Simulation summary

When LaY3Mn4Si4 [P4mm] is calculated with r2SCAN, the cell volume per atom is 20.1 Å³ per atom.
We ran r2SCAN on CsK2Sc(PO4)2 [P-3m1] and found that its electron effective mass in the ab plane is 1.3 m_e and its electron mass parallel to the c-axis is 4.6 m_e.
When Ba3AuIn3 [C2/m] is calculated with r2SCAN, the bulk resistivity times mean free path along the axis where the product is largest is 103 ×10⁻¹⁶ Ω m².
When ferrous orthosilicate [R-3] is calculated with r2SCAN+U, the average Bader volume per Fe atom is 8.9 Å³, the average Bader volume per Si atom is 2.9 Å³ and the average Bader volume per O atom is 12.4 Å³.
When tetrapotassium pyrophosphate [P6_3/mmc] is calculated with r2SCAN, the conduction-band effective mass is 0.63 m_e.
When C10H6Cd2Cl4CuN4O4 [C2/c] is calculated with HSE06, the calculated bandgap energy is 3.27 eV.
When Rb2KRuOF5 [I4mm] is calculated with r2SCAN, the calculated bandgap energy is 1.56 eV.
We ran r2SCAN on Y2RhSi [Amm2] and found that its elastic stiffness C11 is 118 GPa, its elastic stiffness C12 is 81.8 GPa, its elastic stiffness C13 is 82.4 GPa, its elastic stiffness C22 is 119 GPa, its elastic stiffness C23 is 65.4 GPa and its elastic stiffness C33 is 119 GPa.